compound  space group  theory  result
Pt2GaBi  P21/m, #11  r2SCAN  states at the Fermi level 0.42 per eV per atom
ScMnFeSi2  I-4m2  r2SCAN  states at the Fermi level per eV per atom of its element (Sc 3d) 0.53; states at the Fermi level per eV per atom of its element (Mn 3d) 0.48; states at the Fermi level per eV per atom of its element (Fe 3d) 0.55; states at the Fermi level per eV per atom of its element (Si 3p) 0.15